Computed values

Compound; Symmetry; System; Method; Remark; ν_res, lowest resonant scattering frequency of phonons, sharp or broad, from phase shifts [THz]
diamond (C); -; F at a substitutional site (F_C), neutral charge state with 1 unpaired electron; HSE06 (partly with r2SCAN force constants) + T-matrix; "not checked against measurements; leaves out scattering by the defect's spin or reorientation; from a small supercell, whose images affect the defect strongly"; 9.3
4H-SiC; -; Al-on-C substitution (Al_C), 4H host, defect with net charge -1 on the hexagonal carbon lattice site; HSE06 (partly with r2SCAN force constants) + T-matrix; "not checked against measurements; the defect's scattering is probably a little low; a charged defect's resonance can depend on the cell's size; from a small supercell, whose images affect the defect strongly"; 5.9
monoclinic HfO2; P21/c, monoclinic; Li at an interstitial site (Li_i), charge state +1; r2SCAN + T-matrix; "not checked against measurements; the defect's scattering is probably a little low; a charged defect's resonance can depend on the cell's size; the host's anharmonic force constants fit less well than usual"; 5.7
cubic GaP; -; phosphorus monovacancy (V_P), charge state +3; PBEsol (partly with r2SCAN force constants) + T-matrix; "not checked against measurements; the defect's scattering is probably a little low; a charged defect's resonance can depend on the cell's size; a lower structure may have been missed; this charge state may not be the stable one"; 2.5
wurtzite AlN; -; O at an interstitial site (O_i), charge state +1, 1 unpaired electron; PBEsol (partly with r2SCAN force constants) + T-matrix; "not checked against measurements; the defect's scattering is probably a little low; a charged defect's resonance can depend on the cell's size; leaves out scattering by the defect's spin or reorientation"; 5.0
bixbyite In2O3; Ia-3; Fe on In's site, S6-symmetric In site, charge +2, 3 unpaired electrons; r2SCAN + T-matrix; "not checked against measurements; the defect's scattering is probably a little low; a charged defect's resonance can depend on the cell's size; leaves out scattering by the defect's spin or reorientation; the change in the bonds probably reaches beyond the atoms calculated"; 3.2
beta-Ga2O3; C2/m, monoclinic; gallium monovacancy (V_Ga), charge state q = -3, on a Ga lattice site with tetrahedral coordination; HSE06 (partly with r2SCAN force constants) + T-matrix; "not checked against measurements; the defect's scattering is probably a little low; a charged defect's resonance can depend on the cell's size; the change in the bonds probably reaches beyond the atoms calculated; a lower structure may have been missed; this charge state may not be the stable one"; 3.0
zinc-blende AlAs; F-43m; Zr on Al's site, charge +1; r2SCAN + T-matrix; "not checked against measurements; the defect's scattering is probably a little low; a charged defect's resonance can depend on the cell's size"; 2.1